Computed values

## Sr₂CaTe₃ (space group P-3m1)
r²SCAN+SOC results
intrinsic a-axis conductivity normalised by the relaxation time τ at 900 K: 0.00014 ×10¹⁸ per Ω m s
intrinsic c-axis conductivity normalised by the relaxation time τ at 900 K: 0.00014 ×10¹⁸ per Ω m s

## Be₂SnGeP₄ (space group I-4)
HSE06+SOC results
intrinsic a-axis conductivity normalised by the relaxation time τ at 900 K: 0.00048 ×10¹⁸ per Ω m s
intrinsic c-axis conductivity normalised by the relaxation time τ at 900 K: 0.00028 ×10¹⁸ per Ω m s

## WMoS4 (space group Amm2)
HSE06+SOC results
σ/τ at zero doping and T = 900 K: 0.00084 ×10¹⁸ per Ω m s

## 2H-GeSi
r²SCAN+SOC results
remark: The undoped crystal's own electrons and holes change the coefficient by 10 μV/K or more up to 10¹⁸ per cm³ at 600 K and up to 10¹⁹ at 900 K, and the second set's often at heavier doping and lower temperature too. Those values, of which some even have their sign reversed, hang on the gap, and on giving electrons and holes the same relaxation time. r2SCAN usually makes a gap too narrow. HSE06 gives these bands a gap of 0.91 eV
σ/τ at zero doping and T = 300 K: 2.5e-05 ×10¹⁸ per Ω m s
σ/τ at zero doping and T = 600 K: 0.029 ×10¹⁸ per Ω m s
σ/τ at zero doping and T = 900 K: 0.40 ×10¹⁸ per Ω m s